{"compound": "rutile TiO2 supercell (8 formula units) with 1 Y and 1 V substituting for Ti atoms", "system": "energetically most favorable arrangement found, stress-free monoclinic cell (Cm)", "method": "HSE06 on r2SCAN+rVV10 geometries", "remark": "not checked against measurements; functionals give different forms of the rutile cell", "calculated band gap [eV]": 3.40}